Simulation summary

1. In4NP2As (space group Pm): PET-MAD-S 1.6 (machine-learned potential) (remark: without LO-TO splitting) top optical phonon 478 cm-1
2. AgAlP2SSe5 (space group P1): BEEF-vdW volume 25.4 Å³/atom
3. intermetallic CaMg2Cu2 (space group I4/mmm): r2SCAN meta-GGA lattice constant a 4.193 Å, lattice constant c 11.62 Å, density 3.506 g/cm³, mean distance to the nearest neighbour 2.671 Å
4. tin lead selenide (Sn4PbSe5) (space group I4/m), at 2 GPa: r2SCAN meta-GGA volume 26.8 Å³/atom
5. CSi (space group Pnnm), at 9 GPa: WC computed smallest direct gap 1.848 eV; vs experimental value: CSi (cubic, F-43m) at ambient pressure: smallest direct gap = 6.0 eV (300 K)
6. intermetallic Ca2IrPt3 (space group R-3m): PET-OMat-S (machine-learned potential) energy of formation -0.82 eV/atom
7. Hf2SSe5Zr (space group P3m1), -0.5% uniaxial strain along [11-20]: rVV10 volume 25.3 Å³/atom
8. ordered Cs0.5Rb0.5VP2 (space group F-43m): r2SCAN meta-GGA density 2.857 g/cm³, mean distance to the nearest neighbour 2.688 Å, lattice constant a 10.11 Å, mean distance from the P site to its 2 nearest neighbours 2.188 Å